DFT results

With PBEsol, we obtain for neutral antisite Pd on the Ti sublattice in titanium palladium silicide (TiPdSi2) (Pmn2_1) (32-atom cell, from the pure elements) an E_form of 1.27 eV. With PET-MAD-S 1.6 (machine-learned potential), we obtain for a neutral vacancy on the C sublattice (next to 3 Si and 1 Ta) in TaSiC2 (P3m1) (36-atom cell, from the pure elements) an E_form of 1.87 eV. Calculations on neutral Li at an interstitial site in SnSi2Ge3 (P3m1) (24-atom cell, from the pure elements) with rSCAN (remark: doubtful: it includes the strain energy of another functional's geometry) yield an E_form of 0.25 eV. Calculations on a neutral Re interstitial in ReSTe (I-4m2) (24-atom cell, from the pure elements) with PBE (remark: doubtful: it includes the strain energy of another functional's geometry) yield an E_form of 4.84 eV. With PBEsol, we obtain for a neutral Ti-on-W antisite in TiNbW2Al12 (I4/mmm) (32-atom cell, from the pure elements) an E_form of -1.32 eV. With LDA, we obtain for a neutral vacancy on the Ge sublattice (site 1 of 2) in GeSiO4 (Pmmm) (36-atom cell, from the pure elements) (remark: doubtful: it includes the strain energy of another functional's geometry) an E_form of 10.80 eV. With MS2, we obtain for a neutral vacancy on the P sublattice (site 2 of 5) in Ga3Al3P5As (P1) (24-atom cell, from the pure elements) (remark: doubtful: it includes the strain energy of another functional's geometry) an E_form of 3.68 eV. Calculations on a neutral vacancy on the Al sublattice (site 1 of 2) in gallium aluminum antimonide (Ga2AlSb3) (P3m1) (36-atom cell, from the pure elements) with PET-OMat-S (machine-learned potential) yield an E_form of 2.19 eV.